Computed values

rev-vdW-DF2//r2SCAN+rVV10 predicts that the reaction HfCl2* + F* + HCl(g) → HfCl3* + HF(g) at a top Hf atom (originally bonded to 6 F; already out on the surface, 6.3 Å from its lattice site) on fluorinated monoclinic HfO2(-111) surface at a F coverage of 18.3 nm⁻² (surface: rebuilt, cell area: 1.31 nm²) (remark: not checked against measurements; the surface has many rebuilt forms, and lower ones may exist; the surface is metastable, as it has a lower form) has a reaction energy of ligand uptake of 0.27 eV.

r2SCAN predicts that an In atom (bonded to 5 O; to 6 O without the defect; 2.72 Å from the defect) at an O vacancy (charge 0; the missing O was bonded to 2 In, 1 Ga and 1 Zn; nearest metals Zn at 1.5 Å, Ga at 1.6 Å, In at 2.7 Å, In at 2.7 Å and Zn at 3.2 Å) in amorphous In-Ga-Zn-O (In:Ga:Zn = 2:1:2) (remark: such values missed their lab check, which had only other elements; a learned potential made the glass) has a ¹¹⁵In NQCC (C_Q) of -238 MHz and a quadrupolar asymmetry parameter η_Q of 0.83.

r2SCAN gives a Ga atom (neighbours O at 1.82, 1.91, 1.91, 1.95 and 1.96 Å; nearest metal Ga at 2.87 Å) in amorphous In-Ga oxide (In:Ga = 1:5) (defect-free, quenched sample 5) (remark: not checked against measurements; a learned potential made the glass) an initial-state ΔBE(Ga 1s) vs. the Ga mean in the defect-free film of -0.42 eV.

PBEsol on HSE06 geometries predicts that the point defect In(P) in zinc-blende indium(III) phosphide (charge +3, spin 1/2, about Cs symmetry, nucleus: P with 4 In at 2.54 to 2.56 Å, 7.39 Å from the atom with the most spin, mean of 2 alike) (remark: this charge is never the stable one; the isotropic part lacks core polarization; in a test radical the isotropic part was over 25% off the all-electron value) has a ³¹P Fermi contact hyperfine constant of 20.6 MHz and a b(³¹P) (A∥ = a + 2b) of 5.67 MHz.

LC-ωPBE-D3(BJ)/SMD//B3LYP-D4 predicts that the rupture of the B–O bond of B(OH)2-OSi(OH)3 (a molecular model of borosilicate glass) by the HF2⁻ anion in water (associative attack at 1 molar etchant, with 4 more water molecules included explicitly) (remark: this method missed its lab check; the change with temperature is unreliable) has a log10 k (Eyring, per bond, k in s⁻¹, 80 °C, 1 M etchant) of 5.0.

HSE06-D3(BJ) on r2SCAN+rVV10 geometries gives a bilayer of PtSSe (S-Pt-Se from the bottom) on GaS midway between AbbA BaC and AbbA CbA stacking (stacking written from the bottom layer up, anion sites capitalized, lattice mismatch fully accommodated by strain) (remark: not checked against measurements; sensitive to the layer spacing, which this method didn't relax) a sliding energy relative to the AbbA BaC registry of 17.53 meV per unit cell.

DD-PBE0 on HSE06 geometries predicts that the O(i)–Nb(Hf) pair in baddeleyite-type hafnia (charge -2, spin 1/2, about C1 symmetry, nucleus: Hf with 7 O at 2.03 to 2.33 Å, 3.41 Å from the atom with the most spin) has a spin-up minus spin-down electron count in the atom's Voronoi cell of 0.003 electrons.

binary-encounter-Bethe (BEB) theory on G0W0 levels//ωB97X-D3(BJ) gives gaseous Bi(NMe2)3 (name: tris(dimethylamido)bismuth) (remark: not checked against measurements) an electron energy at the ionization cross section maximum of 70 eV.

r2SCAN gives antipolar orthorhombic Pbca HfO2 with 3.12% uncompensated O vacancies on the O sites (coherent with the polar phase's (111) plane at 0% biaxial strain, in its own energetically preferred orientation, Hf32O62 simulation cell) (remark: not checked against measurements) a pseudocubic short-axis length of 5.014 Å, an intermediate pseudocubic lattice constant of 5.043 Å and a longest pseudocubic lattice constant of 5.235 Å.

r2SCAN gives a Ga atom (bonded to 4 O; 3.98 Å from the defect) at an O vacancy (charge 0; the missing O was bonded to 1 In and 2 Ga; nearest metals Ga at 1.8 Å, In at 1.8 Å, Ga at 2.6 Å, Ga at 3.3 Å and Ga at 3.3 Å) in amorphous In-Ga-Zn-O (In:Ga:Zn = 1:4:1) (remark: such values missed their lab check; a learned potential made the glass) a ⁷¹Ga C_Q of 18.9 MHz and a quadrupolar asymmetry parameter η_Q of 0.65.

r2SCAN+rVV10 predicts that the etch step (*Ge)2(*GeH)GeBr + HF(g) → (*Ge)2GeBrF + *GeH2 (HF breaking the Ge-Ge dimer bond) on Ge(100)-(2×1), with one H on each dimer atom (1.28 nm² cell) (remark: its k-points omit Γ, so the gap may be too wide) has a position of the slab's highest filled level prior to reaction, with the vacuum level set to zero of -5.21 eV and a lowest unoccupied level of the slab relative to the vacuum level before reaction of -3.82 eV.

transition-state theory on r2SCAN+rVV10 predicts that the etch step (*O)3SiF + CF4(g) → (*O)2SiF2 + *OCF3 (CF4 breaking the Si-O back bond) on amorphous SiO2 slab carrying 4.1 F atoms per nm² of surface (Si site with initial bond lengths Si-F 1.56 Å and Si-O 1.61, 1.62, 1.64 Å, breaking the 1.64 Å bond, 1.45 nm² cell) (remark: this method missed its lab check on barriers; one patch of a glass that a learned potential made; one site of one small amorphous model; the surface is metastable, as it has a lower form) has a log₁₀ of the barrier-crossing rate (s⁻¹ per free site) from the gas phase at 25 °C and 1 Torr of -49.3, a log₁₀ of the barrier-crossing rate (s⁻¹ per free site) from the gas phase at 250 °C and 1 Torr of -27.2, a log₁₀ of the barrier-crossing rate (s⁻¹ per free site) from the gas phase at 600 °C and 1 Torr of -15.3, a log10(k/s⁻¹) for barrier crossing from the adsorbed state at 25 °C of -44.1, a log10(k/s⁻¹) for barrier crossing from the adsorbed state at 250 °C of -20.1 and a log10(k/s⁻¹) for barrier crossing from the adsorbed state at 600 °C of -7.3.